Formula & Case & Method & Remark & Result \\
\hline
fourth transition state in the aqueous oxidation of the Ge-H bond of GeF3-H by HO2⁻ & 3 further explicit waters, etchant at 1 mol/L, multistep oxidation; at this point: 2 H transfers & ωB97M-V/SMD//B3LYP-D4 & - & WBI(Ge–H_leaving) 0.83; charge of the central Ge in Knizia's intrinsic atomic orbital scheme 1.50 e; IAO-derived partial atomic charge on the H being displaced -0.18 e \\
epitaxial V strained to the in-plane lattice of Ni(100) & - & RPBE & the same calculation in r2SCAN+rVV10 missed its lab check on wetting & ΔE$_f$ (ML 1) per atom vs. unstrained bulk metal, negative for wetting 0.17 eV; film growth energy per atom for monolayer 2, referenced to the relaxed bulk metal -0.20 eV; film growth energy per atom for monolayer 3, referenced to the relaxed bulk metal 0.16 eV; energy per unit area to cover the bare substrate with one monolayer taken from the bulk metal 0.43 J/m²; energy released per atom on forming the first monolayer from free gas-phase atoms (positive if exothermic) 4.66 eV; E$_{buried}$ − E$_{overlayer}$ per film atom, for the first monolayer under the top substrate layer -0.65 eV \\
substitutional Si on the Ta site in amorphous Ta$_{50}$C$_{25}$N$_{25}$ & arithmetic mean over sites & PBEsol on r²SCAN geometries & not checked against measurements; a learned potential made the glass; some hops don't start from their lowest state; some hops differ from the host atom's; sites were chosen for an easy hop of the host's atom & E$_{bind}$ to an adjacent Ta vacancy (> 0 for attraction) 0.22 eV; E$_a$(vacancy hop) − E$_a$(Ta self-hop), from barrier difference minus vacancy binding -1.58 eV \\
one fluorine atom introduced into the amorphous Ti$_{35}$Si$_{22}$N$_{43}$ structure & in one cell, at the highest saddle of the easiest endless path, with nearby atoms Si 1.76, Ti 1.98, N 2.30 Å away, without zero-point energy & PBEsol on rescaled r²SCAN geometries & not checked against measurements; for H in metallic glasses such barriers are mostly above the measured ones; a learned potential made the glass & per-atom activation energy of the permeation coefficient with F$_2$ gas as the reference state -1.80 eV \\
methylated amorphous SiO$_2$ as a model for SiOCH, with 2.8 Si–CH$_3$ nm⁻² and 1.4 OH nm⁻² & reaction O-H* + Hf(MeCp)2Me2 → O-Hf(MeCp)Me2* + MeCpH (Hf(MeCp)2Me2 = dimethylbis(methylcyclopentadienyl)hafnium), lateral cell area: 1.45 nm² & optB88-vdW//r²SCAN+rVV10 & not checked against measurements; one patch of a glass that a learned potential made; the slab may have a lower form & adsorbed-product state energy with respect to the isolated reactants -1.35 eV; E(separated products) − E(separated reactants) -0.71 eV; product desorption energy 0.64 eV \\
the gas-phase dissociation CF2Br2 → CF2Br + Br & - & CCSD(T)//ωB97X-D3(BJ) & not checked against measurements & bond strength (BDE, 0 K) 2.72 eV \\
gaseous BiPh⁻ & doublet, anion of: phenylbismuth & ωB97X-D3(BJ) & - & zero point energy (ZPE) 2.408 eV \\
gaseous Mo(CO)5(CNMe)⁺ & doublet, cation of: pentacarbonyl(methyl isocyanide)molybdenum & ωB97X-D3(BJ) & - & maximum net Hirshfeld spin population (α − β) on one metal-bound CO 0.09; Hirshfeld spin population on the methyl isocyanide ligand 0.06 \\